{"compound": "Ga2SeS", "space_group": "#164", "method": "DFT (LDA)", "remark": "doubtful: it includes the strain energy of another functional's geometry", "energy of formation [eV/atom]": -0.62}
{"compound": "PbPSe3", "space_group": "#14", "method": "DFT (PBEsol)", "hole mass (harmonic mean over directions) [m_e]": 0.820}
{"compound": "In5P4As", "space_group": "Cm", "method": "DFT (r2SCAN)", "volume [Å³/atom]": 26.3}
{"compound": "ReTiMo2Te8", "space_group": "#25", "method": "rVV10", "energy of formation [eV/atom]": -0.15}